Computed values

Task: estimate the sX-LDA result for a Pb₂Sn₂SSe₃(110) slab (P4mm) (film thickness 9.0 Å).
Answer: theoretical bandgap energy 0.7 eV

Task: estimate the HSE06 result for an Y₃ScC₂Se₂(112̄0) slab (P3m1) (film thickness 7.3 Å).
Answer: theoretical bandgap energy 1.7 eV

Q: What does DSH give for Ti₃Sn₅O₁₆ (C2)?
A: The theoretical bandgap energy is 5.5 eV.

Q: What does optB88-vdW give for a Hf₃Ti₃Ge₂Si(101̄0) slab (P6̄2m) (film thickness 18.1 Å)?
A: The theoretical bandgap energy is 0.0 eV.

Q: What does LDA give for the (0001) surface of Co3Sn4 (R-3m) (8.8 Å film)?
A: The theoretical bandgap energy is 0.0 eV.

Q: What does r2SCAN+D4 give for Bi₂SSeTe (P2₁/m)?
A: The theoretical bandgap energy is 0.6 eV.

Task: estimate the LDA result for a RbTlS(110) slab (C2/m) (film thickness 8.4 Å).
Answer: theoretical bandgap energy 1.3 eV

Task: estimate the HSE06 result for the (010) surface of InGa3PAs3 (P1) (6.0 Å film).
Answer: theoretical bandgap energy 0.9 eV